DFT results

crystal  space group  method  result
ZrSiAs  Pnma  r2SCAN  electric field gradient (EFG) Vzz at zirconium nuclei 3.53 ×10²¹ V/m²; EFG asymmetry parameter η at the Zr site 0.87; magnitude of CQ(Zr) 15.0 MHz; highest nuclear quadrupole resonance frequency of zirconium 4.06 MHz; electric field gradient (EFG) Vzz at silicon nuclei -6.15 ×10²¹ V/m²; EFG asymmetry parameter η at the Si site 0.15
Br6 Ga1 K2 Sc1  R-3  HSE06  calculated energy gap 3.40 eV
Pd1 Pt1 Ti4  P4/mmm  r2SCAN  average atomic basin volume of titanium from Bader analysis 12.4 Å3; average atomic basin volume of palladium from Bader analysis 21.7 Å3; average atomic basin volume of platinum from Bader analysis 23.0 Å3
Ir1 Rh2 V3  Cmmm  r2SCAN  worst-axis resistivity scaling figure of merit ρ0 × λ 11.8 ×10⁻¹⁶ Ω m²
Li2AuGe  F-43m  r2SCAN  DOS at EF 0.25 per eV per atom
MgZn3(CO3)4  R-3  r2SCAN  nearest-neighbour bond length d(C–O) 1.28 Å; nearest-neighbour bond length d(Mg–O) 2.09 Å; nearest-neighbour bond length d(Zn–O) 2.11 Å
Nb1 Ni1 P8  P-31c  r2SCAN  per-atom electron population of the occupied Nb(4d) states 4.4; occupied Nb 4d band centre relative to EF -2.73 eV; per-atom electron population of the occupied Ni(3d) states 8.7; occupied Ni 3d band centre relative to EF -3.17 eV; per-atom electron population of the occupied P(3p) states 3.4; occupied P 3p band centre relative to EF -4.78 eV
Ba8 Bi4 F2 O1  I4/mmm  r2SCAN+rVV10  electric field gradient (EFG) Vzz at oxygen nuclei 5.65 ×10²¹ V/m²; EFG asymmetry parameter η at the O site 0.00; magnitude of CQ(O) 3.50 MHz; highest nuclear quadrupole resonance frequency of oxygen 1.05 MHz; electric field gradient (EFG) Vzz at fluorine nuclei -2.11 ×10²¹ V/m²; EFG asymmetry parameter η at the F site 0.00
Au1 Mg3 Y3 Zn2  P-62m  r2SCAN  ε2^inter(0.5 eV) 64; ε2^inter(0.75 eV) 40; ε2^inter(1 eV) 29; ε2^inter(1.25 eV) 25; ε2^inter(1.5 eV) 26; ε2^inter(2 eV) 19
La1 Mg4 Zn1  P-62m  r2SCAN  L* value 86; a* (CIELAB colour) -2; yellowness (b*) 4; CIE 1976 a,b chroma 4
Al1 Mn3  Pmmm  r2SCAN  DOS at EF 0.46 per eV per atom
Au4 Bi1 Ga1  C2/m  r2SCAN  optical reflectivity R at 450 nm 65 %; optical reflectivity R at 550 nm 66 %; optical reflectivity R at 633 nm 69 %; optical reflectivity R at 650 nm 70 %